tetragonal molybdenum disilicide (MoSi₂) (I4/mmm), 0.2 atomic percent excess silicon by r²SCAN + transition-state theory with r²SCAN vibrations (remark: this method missed its lab check on diffusion in compounds; a lower path may exist; may not be converged with the cell's size) -> diffusion activation energy Q of Mo in the c direction at 300 °C (net atomic transport, not tracer) 6.61 eV, base-10 logarithm of the net-transport diffusion coefficient of molybdenum along [001], as distinct from its tracer value, in cm²/s at 100 °C -91.4, base-10 logarithm of the net-transport diffusion coefficient of molybdenum along [001], as distinct from its tracer value, in cm²/s at 300 °C -60.3, base-10 logarithm of the net-transport diffusion coefficient of molybdenum along [001], as distinct from its tracer value, in cm²/s at 400 °C -51.7, Arrhenius pre-exponential term for net Mo transport diffusivity along [001], not tracer diffusivity 0.007 cm²/s, ΔV* for Mo diffusion ∥ c (net transport, not tracer) 0.10 atomic volumes
the reaction WOF4* → WF4* + O* on Si-terminated tetragonal WSi2(112) precovered with 4.8 CH3 per nm², 1.24 nm² cell by RPBE//rev-vdW-DF2 (remark: the surface itself rearranges; the layer rearranges into a higher form than its reference, and a lower one may exist; a lower path may have been missed; DFT didn't follow the whole path) -> ETS − EIS, with the adsorbed reactant as initial state 2.58 eV, transition-state energy relative to the gas-phase reactant 2.63 eV